Computed values

crystal	space group	case	theory	remark	result	experimental value
Hg4S2SeTe	Cm	-	MACE-MPA-0 (machine-learned potential)	without LO-TO splitting	highest phonon wavenumber at q = 0 (without LO–TO splitting) 224 cm⁻¹	-
In3GaAl2As6	P3m1	Bi substituting for In (site 3 of 3), 1 in 9	DFT-LDA	doubtful	total spin magnetic moment of the cell 0.127 Bohr magnetons; largest atomic spin magnetic moment 0.018 Bohr magnetons	-
Mg4 N8 Si3 Sn1	#156	-	GGA-PBEsol	-	average electron effective mass 0.23 m_e	-
(001)-oriented ST12 Ge surface	-	5.3 Å film with H-terminated surfaces	GGA-PBE	-	calculated Eg (direct) 1.937 eV	-
(11-20)-oriented Cd1 Se1 surface	#194	8.1-Å-thick slab	GGA-PBE	-	⟨dNN⟩ 2.774 Å; geometric slab thickness excluding atomic radii 7.575 Å; separation of the closest pair of atoms 2.773 Å	-
(010)-oriented As1 Nb2 P1 surface	#44	3.4-Å-thick slab	GGA-PBE	-	valence band maximum below the vacuum level 4.9 eV	-
2H-WS2	P63/mmc	-	DFT-LDA	-	calculated widest band gap in the vicinity of the Fermi level 0.942 eV; calculated E_LUMO − E_HOMO 0.942 eV	band gap = 1.35 eV (indirect, bulk)
As2 Se3	-	2D sheet	HSE06@PBE	-	calculated widest band gap in the vicinity of the Fermi level 2.142 eV; calculated E_LUMO − E_HOMO 2.142 eV	-
Mo2SeS3	-	sheet	GGA-PBE	-	electron affinity 4.2 eV	-
9R Li	-	neutral V_Li (site 2 of 2), 48-atom supercell, referenced to the pure elements	GGA-PBEsol	-	energy of formation 0.7 eV	-
(0001)-oriented Ru surface	-	8.5-Å-thick slab	WC	doubtful: it includes the strain energy of another functional's geometry	E_surf 3.0 J m-2	-
N8 Si3 Sn3	#174	neutral V_N (next to 1 Si), 28-site supercell	HSE	doubtful: the cell's symmetry or starting geometry may have kept it from a lower structure	calculated widest band gap in the vicinity of the Fermi level 1.948 eV	-
HfNbC2	P4/mmm	-	TPSS	-	electronic density of states near the Fermi level (within about 0.4 eV) 0.278 states/eV per atom	-
Cl2 Hf1 N2 Ti1	#25	neutral V_Cl (next to 2 Ti), 24-site supercell	GGA-PBEsol	doubtful: the moment doesn't fit the electron count, so bands are partly filled on this k-mesh	total spin magnetic moment of the cell 0.778 Bohr magnetons; largest atomic spin magnetic moment 0.168 Bohr magnetons	-
WN	P63mc	(10-10) surface, 5.0 Å film	r²SCAN	doubtful: the cells may differ in a second way, such as a distortion that only some of them made, so their differences needn't come from the stated change	⟨dNN⟩ 1.905 Å; geometric slab thickness excluding atomic radii 3.417 Å; separation of the closest pair of atoms 1.905 Å	-
(11-20)-oriented Al1 In1 P1 Sb1 surface	#156	8.6-Å-thick slab	GGA-PBE	-	electron affinity 3.9 eV	-
Cs1 Rb1 S3	#36	-	GGA-PBEsol	-	one-third of the trace of the high-frequency dielectric tensor 4.095; directionally averaged long-wavelength refractive index 2.024	-
MnZnO2	P-6m2	-	GGA-PBEsol	not the ground state	total magnetic moment per atom 1.2 μ_B/atom	-
CdCl2-type CoCl2	#166	2D sheet, 4 ML	rev-vdW-DF2	-	electron affinity 6.3 eV	-
(11-20)-oriented Al2 Ga3 P5 surface	#160	5.8-Å-thick slab	GGA-PBE	-	electron affinity 5.0 eV	-
LiNbO3-type LiTaO3	-	neutral V_Li, 40-site supercell	optB88-vdW	-	total spin magnetic moment of the cell 0.999 Bohr magnetons; largest atomic spin magnetic moment 0.105 Bohr magnetons	-
Mg4P2Se	P4/mmm	neutral P-on-Se antisite, 28-atom cell, from the pure elements	r²SCAN	-	energy of formation 2.0 eV	-
CoPd2Ni	Pmm2	(110) surface, 8.5 Å film	GGA-PBEsol	-	E_vac − EF 5.1 eV	-
C2 Si5 Sn1	#8	-	GGA-PBEsol	-	electronic density of states near the Fermi level (within about 0.4 eV) 0.241 states/eV per atom; max. Γ phonon freq. (computed cell) 835.8 cm⁻¹	-